Within r2SCAN+rVV10, the reaction Mo(CO)6 → Mo(CO)5* + CO* at a full inhibitor layer of acetylacetone (enol) (bound by Hacac → C5H7O2* + ½ H2; 3.3 per nm²) on bare Mo(110) (1.54 nm² cell) (remark: not checked against measurements; from a constrained structure, not a true saddle) is found to have a transition-state energy relative to the separated reactants of 0.92 eV, an activation barrier from the adsorbed state of 1.38 eV and an increase in TS energy caused by the inhibitor, relative to the uninhibited surface, each at its best site of 6.23 eV.